DFT-r2SCAN run on orthorhombic Cs2LiVO4 [Cmc21, No. 36] finished: net magnetic moment = 0.00 μB/atom
PBE0@PBE run on willemite-II Si3N4, at a pressure of 16 GPa finished: theoretical band gap = 6.33 eV; vs expt.: Si3N4 (amorphous) at ambient pressure: band gap = 5.0 eV (approximate value)
DFT-PBEsol run on tetragonal Sc6CdB2Sb [P4/mmm, No. 123] finished: density = 4.460 g/cm³, mean distance to the nearest neighbour = 2.488 Å, lattice constant a = 4.594 Å, lattice constant c = 9.272 Å, mean distance from the Cd site to its 12 nearest neighbours = 3.252 Å
DFT-PBE run on trigonal ScGaBN3 [P-3m1, No. 164] finished: formation energy = -0.27 eV/atom
DFT-PBEsol run on hcp Mg finished: density of states within about 0.2 eV of the Fermi level = 0.376 states/eV per atom, mean Fermi velocity = 9.939 10⁵ m/s, shear modulus (Hill average) = 20.05 GPa, Young's modulus (Hill average) = 51.16 GPa, elastic constant C11 = 65.68 GPa, elastic constant C12 = 27.29 GPa; vs expt.: shear modulus = 16.2 GPa, Young's modulus = 45 GPa (soft), C11 = 59.5 GPa (hexagonal, single crystal, 298 K), C12 = 26.2 GPa (hexagonal, single crystal, 293 K, ultrasonic)
DFT-PBEsol run on tetragonal WGe2 [I4/mmm, No. 139] finished: volume = 14.9 Å³/atom
DFT-PBE run on SnSe2, free-standing 2D crystal finished: theoretical smallest direct gap = 1.117 eV
DFT-r2SCAN run on InGaS2, sheet (remark: doubtful) finished: ionization energy = 6.44 eV
rSCAN run on HfC2 [P6/mmm] finished: volume = 9.6 Å³/atom
HSE06@PBE run on cubic LaAlO3 [Pm-3m, No. 221] finished: theoretical band gap = 5.11 eV; vs expt.: LaAlO3 (amorphous): band gap = 5.6 eV
DFT-r2SCAN run on InSe, free-standing 2D crystal, uniaxial strain ε_yy = +2.4%, y in-plane and ⊥ shortest lattice vector finished: ionization energy = 6.19 eV
GFN1-xTB (tight binding) run on trigonal Si2GeSn [P3m1, No. 156], uniaxial strain ∥ [11-20]: +3% finished: volume = 25.0 Å³/atom
DFT (LDA) run on BiSbSeTe2, free-standing 2D crystal finished: hole mass (harmonic mean over directions) = 0.251 m_e, mean in-plane Young's modulus of the sheet = 66.92 N/m
DFT-PBEsol run on orthorhombic ZrGeO4 [Cmmm, No. 65] finished: hole mass (harmonic mean over directions) = 1.700 m_e
DFT-PBE run on hexagonal FeCo9 [P-6m2, No. 187], at a pressure of 6 GPa finished: theoretical band gap = 0.00 eV
DFT-PBE run on NaLiNi2O4 [C2/m], +2% biaxial strain in the (001) plane (remark: doubtful) finished: density of states within about 0.2 eV of the Fermi level = 0.280 states/eV per atom
LAK run on Ni5Ge3 [C2/c], -3% biaxial strain in the (100) plane finished: volume = 12.3 Å³/atom
DFT-PBE run on alpha-CuInSe2 finished: lattice constant a = 5.869 Å, lattice constant c = 11.81 Å, density = 5.492 g/cm³, mean distance to the nearest neighbour = 2.500 Å, shortest distance from Se to its first shell of neighbours = 2.449 Å, longest distance from Se to its first shell of neighbours = 2.652 Å; vs expt.: a = 5.785, c = 11.57 Å (chalcopyrite, 298 K), density = 5.75 g/cm³
DFT-PBEsol run on hexagonal MoP [P63/mmc, No. 194] finished: lattice constant a = 3.204 Å, lattice constant c = 12.74 Å, density = 7.447 g/cm³, mean distance to the nearest neighbour = 2.437 Å, shortest distance from Mo to its first shell of neighbours = 2.433 Å, longest distance from Mo to its first shell of neighbours = 2.448 Å; vs expt.: MoP (hexagonal, P-6m2): density = 7.34 g/cm³ (298 K)
DFT-PBEsol run on cubic BaMgHfTiO6 [F-43m, No. 216] finished: formation energy = -2.92 eV/atom
DFT-PBEsol run on InGa3Al4N8 [Cm], +1.5% uniaxial strain along [001] finished: hole mass (harmonic mean over directions) = 0.743 m_e, energy relative to the unstrained cell = 2.129 meV/atom, uniaxial stress, positive in tension = 4.119 GPa
DFT-PBE run on trigonal Hf3TaFe8 [P3m1, No. 156] finished: net magnetic moment = 0.98 μB/atom
PET-OMat-S (machine-learned potential) run on rhombohedral RuFe3Sn4 [R3, No. 146] finished: shear modulus (Hill average) = 38.76 GPa, Young's modulus (Hill average) = 100.3 GPa, elastic constant C11 = 144.5 GPa, elastic constant C12 = 80.26 GPa, elastic constant C13 = 32.59 GPa, elastic constant C33 = 152.8 GPa
rev-vdW-DF2 run on orthorhombic MoB4 [Immm, No. 71] (remark: doubtful: it includes the strain energy of another functional's geometry) finished: formation energy = -0.18 eV/atom
PET-OMAD-S+D3(BJ) (machine-learned potential) run on orthorhombic In2AlSb3 [C2221, No. 20], lattice fixed to that of Ga2AlSb3 finished: bulk modulus = 19 GPa
DFT-r2SCAN run on CuAu-ordered Ga2AsSb [P-4m2], +2.4% biaxial strain in the (001) plane, other dimensions held (remark: without LO-TO splitting) finished: highest zone-center phonon frequency = 228 cm-1
DFT-HSE06 run on monoclinic Ca2VN3 [C2/c, No. 15], (001)-plane biaxial strain: +2.25%, cell clamped out of plane finished: theoretical band gap = 2.72 eV
DFT-r2SCAN run on HfWTi2O8 [Pm], -3% uniaxial strain along [100] finished: lattice constant a = 4.580 Å, lattice constant b = 3.029 Å, lattice constant c = 9.611 Å, density = 7.298 g/cm³, mean distance to the nearest neighbour = 1.965 Å, shortest distance from W to its first shell of neighbours = 1.887 Å
DFT-PBEsol run on trigonal Ga2NAs [P3m1, No. 156], (0001)-plane biaxial strain: +2.4% finished: strain normal to the (0001) plane = -1.144 %
r2SCAN+D3(BJ) run on rhombohedral Na2Nb2O3Se3 [R3, No. 146] finished: hole mass (harmonic mean over directions) = 0.656 m_e
HSE06@PBE run on trigonal CdBeSSe [P3m1, No. 156] finished: theoretical smallest direct gap = 1.863 eV
DFT-PBEsol run on rutile CrO2 [P42/mnm, No. 136] finished: density of states within about 0.2 eV of the Fermi level = 0.266 states/eV per atom, spin polarisation near the Fermi level = 100 %, largest spin moment on one atom = 2.064 μB